DFT results

4H-SiC (space group P63mc), O on C's site next to S on C's site by HSE06 => transition level above valence band (+2/+1) 2.71 eV, transition level below conduction band (+2/+1) 0.43 eV, transition level above valence band (+1/0) 2.85 eV, transition level below conduction band (+1/0) 0.29 eV